Task: estimate the transition-state theory on r2SCAN+rVV10 result for the reaction Cr(CO)6 → Cr(CO)5* + CO (neutral ligand's displacement) on α-cristobalite SiO2(101) surface with a single-silanol density of 4.9 nm⁻² (1.63 nm² cell) (remark: not checked against measurements).
Answer: log₁₀ of the first-order rate constant for reaction from the adsorbed state, in s⁻¹, at 300 °C -0.7 and log₁₀ of the first-order rate constant for reaction from the adsorbed state, in s⁻¹, at 400 °C 1.5